DFT results

r2SCAN+rVV10 gives a surface Ge atom (bonded to 3 Ge, and to B of the adsorbate; 0.3 Å below the adsorbate-free surface's top heavy atom) beside reacted B2H6 (rearranged) on bare Ge(100), with buckled dimers (p(2×2)) (coverage 0.78 per nm²) (remark: other products may be lower) a shortest bond length Ge-Ge of 2.45 Å, a longest bond length Ge-Ge of 2.48 Å and a bond length Ge-B (to the adsorbate) of 2.08 Å.